Calculations on a Ga atom (neighbours O at 1.81, 1.81 and 1.88 Å; nearest metal Zn at 2.54 Å; 3.49 Å from the defect) at an O vacancy holding one H (charge 0; as H on metal; the missing O was bonded to 1 In and 2 Zn; nearest metals Zn at 1.9 Å, In at 2.4 Å, Zn at 2.9 Å, Ga at 3.1 Å and Ga at 3.4 Å) in low-density a-InGaZnO₄ (ρ = 5.24 g/cm³) with LAK on r²SCAN geometries (remark: a learned potential made the glass; the structure isn't a minimum in HSE06; this form is never the stable one in HSE06) yield a l = 0 component of the spin population in the atom's PAW augmentation sphere of 0.047 electrons, a p-orbital spin population in the atom's PAW sphere of 0.099 electrons and a d-orbital spin population in the atom's PAW sphere of 0.018 electrons.